DFT results

| compound | space group | theory | incompressibility [GPa] |
|---|---|---|---|
| Ti4CO | Imma, no. 74 | r²SCAN | 169 |